Simulation summary

formula, symmetry, functional, ΔH_f [eV/atom]
ordered In₀.₅Al₀.₅Cl₃, C2, r2SCAN+rVV10, -1.65